Computed values

With optPBE-vdW, we obtain for the (100) surface of Pd5Cu2Sb [I4/mmm] (10.1 Å film) a workfunction of 4.88 eV.
Calculations on a Zn substitutional on Ga (site 2 of 2) in Ga2 In2 P3 Sb1 [P1] (site fraction 1/8) with PBEsol yield a calculated occupied-unoccupied gap of 0.000 eV.
With HSE06, we obtain for the (001) surface plane of C4 Mo1 Ti4 [I4/m] (film thickness 6.5 Å) a workfunction of 4.09 eV.
With PBEsol, we obtain for Hf3 Pb1 [Pm$\bar{3}$m] an electronic density of states near the Fermi level (within about 0.4 eV) of 1.051 states/eV per atom, a G$_{Hill}$ of 43.62 GPa, an isotropic Young's modulus in the Voigt–Reuss–Hill (VRH) scheme of 116.0 GPa, an elastic tensor component C$_{11}$ of 136.7 GPa, an elastic tensor component C$_{12}$ of 101.7 GPa and an elastic tensor component C$_{44}$ of 79.02 GPa.
Calculations on a Cd substitutional on Al (next to 5 Al and 6 Cu) in η2-AlCu [C2/m] (site fraction 1/15) with PBEsol yield an electronic density of states near the Fermi level (within about 0.4 eV) of 0.200 states/eV per atom.
With PET-OMat-S (machine-learned potential), we obtain for Ag2 Au2 Ba1 Se8 Sn2 Sr1 [P2] a G$_{Hill}$ of 6.44 GPa, an isotropic Young's modulus in the Voigt–Reuss–Hill (VRH) scheme of 17.83 GPa, a highest Gamma-point phonon wavenumber of the calculated cell of 228.1 cm^-1, an enthalpy of mixing ΔH$_{mix}$ from the C2 end members BaAgAuSnSe$_{4}$ and SrAgAuSnSe$_{4}$ of 0.971 meV atom⁻¹, a VRH Poisson's ratio of 0.384 and a v$_{L}$ (polycrystal) of 2.381 km/s.
Calculations on a (010) film of copper indium sulfide (~8 Å thick, indexed on the ordered crystal's axes) with MGGAC yield a calculated smallest direct gap of 1.183 eV.
Calculations on Al1 Ca1 Pd1 Si2 [I$\bar{4}$m2] with PBEsol yield a minimum optical phonon frequency ω$_{min}$ at the Γ point (imaginary modes negative) of 96.95 cm^-1.
Calculations on Cu1 Se7 Y8 [I4/mmm] with r²SCAN yield an a of 8.168 Å and a lattice constant c of 11.54 Å.
Calculations on a P substitutional on N in B2 Ir2 La1 N1 [I4/mmm] (site fraction 1/5) with r²SCAN (remark: doubtful) yield a substitutional energy of 1.94 eV.
Calculations on a neutral native N interstitial in Al1 Ga1 N4 Sc2 [I$\bar{4}$] (32-atom host supercell, chemical potentials taken from the elemental phases) with HSE06 (remark: doubtful: it includes the strain energy of another functional's geometry) yield a ΔE$_{f}$ of 2.77 eV.
With HSE06, we obtain for a neutral In vacancy defect (site 1 of 2) in Cl6 In2 Rb1 Sc1 [R3] (30-atom host supercell, chemical potentials taken from the elemental phases) (remark: doubtful: it includes the strain energy of another functional's geometry) a ΔE$_{f}$ of 0.59 eV.